crystal  space group  system  theory  result
IrAl2  P4/mmm  +1.5% uniaxial strain along [110]  GGA-PBEsol  density of states within about 0.2 eV of the Fermi level 0.327 states/eV per atom; mean Fermi velocity 8.338 10⁵ m/s; energy relative to the unstrained cell 1.221 meV/atom; uniaxial stress, positive in tension 1.597 GPa
SiGe  P2/c  -  GGA-PBE  volume 17.3 Å³ per atom
Ti2Ta2NbNi5  P4/mmm  on the lattice of Ti2Ta2NbRu5  GGA-PBE  density of states within about 0.2 eV of the Fermi level 1.458 states/eV per atom
GaAl2Sb3  P3m1  -  DFT-LDA  mean electron effective mass 0.06 electron masses